Simulation summary

We ran r²SCAN on interstitial Zn in cubic Sc2O3 (Ia-3) and found that its closest zinc–oxygen distance, charge state +2 is 2.08 Å, its closest zinc–oxygen distance, charge state 0 is 2.03 Å and its closest zinc–oxygen distance, charge state -2 is 1.93 Å.

We ran DD-RSH-CAM on Zn on Zr's site in HfZrO4 (P-1) (an ordered alloy) (remark: this charge state isn't settled) and found that its closest zinc–oxygen distance, charge state +4 is 1.90 Å, its Zn off-site displacement, q = +4 is 0.88 Å, its closest zinc–oxygen distance, charge state +2 is 1.95 Å, its Zn off-site displacement, q = +2 is 0.81 Å, its closest zinc–oxygen distance, charge state +1 is 2.00 Å and its Zn off-site displacement, q = +1 is 0.55 Å.

When a Zn-on-Ti substitution (Zn_Ti) in rutile titanium dioxide is calculated with r²SCAN (remark: this charge state isn't settled), the closest zinc–oxygen distance, charge state +1 is 1.89 Å and the Zn off-site displacement, q = +1 is 0.34 Å.

When a Zn interstitial (Zn_i) in zeta-niobium pentoxide is calculated with HSE06, the closest zinc–oxygen distance, charge state +2 is 1.95 Å and the closest zinc–oxygen distance, charge state +1 is 1.94 Å.

We ran r²SCAN on a Zn interstitial (Zn_i) in rutile germanium dioxide and found that its closest zinc–oxygen distance, charge state +2 is 1.85 Å.

When a Zn-on-Zr substitution (Zn_Zr) in m-zirconia is calculated with HSE06 (remark: this charge state isn't settled), the closest zinc–oxygen distance, charge state -2 is 2.01 Å and the Zn off-site displacement, q = -2 is 0.13 Å.

When a Zn-on-Te substitution (Zn_Te) in α-tellurium dioxide (P41212, no. 92) is calculated with DD-RSH-CAM, the closest zinc–oxygen distance, charge state 0 is 1.95 Å, the Zn off-site displacement, q = 0 is 0.31 Å, the closest zinc–oxygen distance, charge state -2 is 1.91 Å and the Zn off-site displacement, q = -2 is 0.37 Å.

When Zn on Ta's site in B-Ta2O5 (C2/c) is calculated with DD-RSH-CAM, the closest zinc–oxygen distance, charge state +3 is 1.81 Å, the Zn off-site displacement, q = +3 is 1.60 Å, the closest zinc–oxygen distance, charge state +2 is 1.83 Å, the Zn off-site displacement, q = +2 is 1.46 Å, the closest zinc–oxygen distance, charge state +1 is 1.84 Å and the Zn off-site displacement, q = +1 is 1.21 Å.

We ran DD-RSH-CAM on a Zn-on-Si substitution (Zn_Si) in zircon-type hafnium silicate (remark: this charge state isn't settled) and found that its closest zinc–oxygen distance, charge state 0 is 1.81 Å, its Zn off-site displacement, q = 0 is 0.08 Å, its closest zinc–oxygen distance, charge state -1 is 1.81 Å, its Zn off-site displacement, q = -1 is 0.24 Å, its closest zinc–oxygen distance, charge state -2 is 1.86 Å and its Zn off-site displacement, q = -2 is 0.00 Å.

We ran r²SCAN on a Zn-on-Li substitution (Zn_Li) in LiNbO3-type lithium tantalate (remark: this charge state isn't settled) and found that its closest zinc–oxygen distance, charge state 0 is 1.97 Å and its Zn off-site displacement, q = 0 is 0.10 Å.

When Zn on Nb's site in ferroelectric LiNbO3 (R3c) is calculated with DD-RSH-CAM, the closest zinc–oxygen distance, charge state +3 is 1.87 Å, the Zn off-site displacement, q = +3 is 1.96 Å, the closest zinc–oxygen distance, charge state +2 is 1.85 Å, the Zn off-site displacement, q = +2 is 1.06 Å, the closest zinc–oxygen distance, charge state +1 is 1.90 Å and the Zn off-site displacement, q = +1 is 0.68 Å.

When a Zn-on-Pb substitution (Zn_Pb) in PZT 50/50 (Pb2ZrTiO6) (R3m, no. 160) (substitutional site 3a, coordination number 9 with O ligands, mean bond length at the site 2.77 Å) is calculated with r²SCAN (remark: this charge state isn't settled), the closest zinc–oxygen distance, charge state +2 is 1.98 Å, the Zn off-site displacement, q = +2 is 0.69 Å, the closest zinc–oxygen distance, charge state +1 is 1.91 Å, the Zn off-site displacement, q = +1 is 1.37 Å, the closest zinc–oxygen distance, charge state 0 is 2.02 Å and the Zn off-site displacement, q = 0 is 1.24 Å.